{"formula": "AlIn2GaTe4", "sg": "I222", "xc": "r2SCAN", "remark": "doubtful: the cell and its end members may not have kept one structure", "In3GaTe4–Al3GaTe4 mixing energy (I-42m endmembers as reference) [meV atom⁻¹]": 69.46}